Computed values

When La3YO in Pm-3m is calculated with sX-LDA, the volume is 26.9 A^3/atom.
We ran vdW-DF3-opt1 on NaIr2 in Fd-3m, cubic and found that its volume is 16.8 A^3/atom.